DFT results

| Formula | Space group | Case | Functional | Remark | Result |
|---|---|---|---|---|---|
| o-HfO2 | Pca21 | yttrium-for-hafnium substitution, charge 0, spin 1/2, about C1 symmetry | PBEsol on HSE06 geometries | a lower, rearranged state exists; the defect's images may have set the spin's place; the electron may be partly the host's own | spin population summed over all Hf atoms -0.03 electrons; spin population summed over all O atoms 1.03 electrons; spin population summed over all Y atoms 0.00 electrons |
| HfZrO4 | Pc | La on Zr's site next to a vacancy of O, polar orthorhombic phase, Hf and Zr in alternate (001) planes, charge 0, spin 1/2, on the O site with 1 Hf and 2 Zr at a mean 2.11 Å, about C1 symmetry | HSE06 hybrid DFT | - | spin population summed over all Hf atoms 0.28 electrons; spin population summed over all La atoms 0.20 electrons; spin population summed over all O atoms 0.32 electrons; spin population summed over all Zr atoms 0.20 electrons |